Calculated properties

We ran ωB97M-V/C-PCM//B3LYP-D4 on Ge–O bond cleavage in Ge(OH)₃-OGe(OH)₃ (a cluster model of GeO₂) by H₃PO₄ in aqueous solution (6 additional explicit water molecules, 1 M etchant, associative mechanism) (remark: this method missed its lab check; B3LYP-D4 and ωB97M-V disagree, so the saddle may be misplaced) and found that its Gibbs free energy barrier at 25 °C (largest rise from the reactants or any preceding minimum) is 56.8 kJ/mol and its base-10 logarithm of the per-bond Eyring rate in s⁻¹ at 25 °C and an etchant concentration of 1 mol L⁻¹ is 2.9.